Simulation summary

Crystal	Space group	Method	Energy of formation [eV/atom]
potassium indium gallium fluoride (K2InGaF6)	R-3, No. 148	r2SCAN	-2.77
Cs2TlMoF6	Fm-3m	r²SCAN+U	-2.78
magnesium manganese iodide (MgMn5I12)	C2/m, No. 12	r²SCAN+U+rVV10	-0.91
K3TaO4	Fmm2	r2SCAN	-2.42
IrRuMgBa3O9	P-3m1, No. 164	r2SCAN	-2.24
K3Bi5P6O24	C2/c, No. 15	r2SCAN	-2.18
intermetallic MnPdCu2	P4/mmm, No. 123	r2SCAN	-0.21
MoCrAs4	Cm	r2SCAN	-0.20
C14H12N2O6Zn	C2/c	r²SCAN+rVV10	-0.40
RaGeN2	Cmce	r2SCAN	-0.59
thallium magnesium chloride (Tl3Mg2Cl7)	Cmmm, No. 65	r²SCAN+rVV10	-1.72
intermetallic La3Ag9Ga2	Immm, No. 71	r2SCAN	-0.25
Sr2NiRuIn4	Amm2	r2SCAN	-0.34
calcium indium silicide (Ca8In2Si)	Immm, No. 71	r2SCAN	-0.35
lithium cerium iridium silicide (LiCe2Ir4Si3)	P-4m2, No. 115	r2SCAN	-1.01
CsTl2OsCl8	P2/m	r²SCAN+rVV10	-1.14
C9H8N2	Pc, No. 7	r²SCAN+rVV10	-0.02
intermetallic Y3Pd2Sn3	Cmcm, No. 63	r2SCAN	-0.95
copper zinc tungsten oxide (CuZn2WO6)	P21/c, No. 14	r²SCAN+U	-1.66
Sc3CoGe3	C2/m	r2SCAN	-0.80
SnKCsSeS2	C2/m, No. 12	r²SCAN+rVV10	-1.12
sodium vanadium bromide (NaV5Br12)	P1, No. 1	r²SCAN+U+rVV10	-1.23
intermetallic ZnGa	P4/mmm, No. 123	r2SCAN	0.10
intermetallic Pd14InBi	P4/mmm, No. 123	r2SCAN	-0.19